[r2SCAN with hybrid band edges] Hf₀.₅Si₀.₅O₁.₇₁N₀.₁₉/4H-SiC interface (remark: a learned potential made the glass; this method failed a lab check: barrier for electrons): conduction band discontinuity (Hf₀.₅Si₀.₅O₁.₇₁N₀.₁₉ relative to 4H-SiC) = 1.293 eV